Calculated properties

1. freestanding anatase (I41/amd) TiO$_{2}$ (100) slab with 3 cation layers, no adsorbates: one-shot HSE06 on r²SCAN+rVV10 orbitals and geometries (remark: not checked against measurements; it may have no barrier to the lower form; one-shot gaps come out too wide in this compound; only metastable; the k-mesh can miss a band edge) mean electron affinity of the two faces 3.73 eV, computed E$_{g}$ (counting any surface states) 4.24 eV
2. a free-standing (010) film of 6 cation layers cut from polar orthorhombic (Pca21) HfO2, polar axis c, with 3 H2O taken up on each face per 26 Å² cell: HSE06 on r²SCAN+rVV10 geometries (remark: not checked against measurements; some molecules are loosely bound and turn easily; sensitive to the arrangement of H; the k-mesh can miss a band edge) E$_{EA}$ from the bulk CB edge on the high-vacuum-level side of the film 1.08 eV, electron affinity χ of the lower-E$_{vac}$ face, referenced to the bulk conduction band minimum 1.04 eV
3. a free-standing (110) film of 12 cation layers cut from polar orthorhombic (Pca21) ZrO2, polar axis c, bare: r²SCAN+rVV10 (remark: not checked against measurements; the k-mesh can miss a band edge) electron affinity from the bulk CBM, averaged over both surfaces 1.73 eV
4. freestanding Hf$_{0.5}$Zr$_{0.5}$O$_{2}$ membrane with (011) faces and 8 cation layers, derived from the polar oIII polymorph (Pca2_1), polar axis along c, alternating Hf/Zr layers, 1 F⁻ added to the positive face and 1 F substituted for O on the negative face per 1×2 cell (75 Å²): one-shot HSE06 on r²SCAN+rVV10 orbitals and geometries (remark: not checked against measurements; the k-mesh can miss a band edge) EA (bulk band edge, positive polar face) 2.24 eV, electron affinity E$_{vac}$ − E$_{C}$ (bulk E$_{C}$, surface with negative bound polarization charge) 2.45 eV